First-principles data

| crystal | space group | method | remark | highest phonon wavenumber at q = 0 (without LO–TO splitting) [cm-1] |
|---|---|---|---|---|
| NiLiAs | F-43m | r2SCAN meta-GGA | without LO-TO splitting | 397 |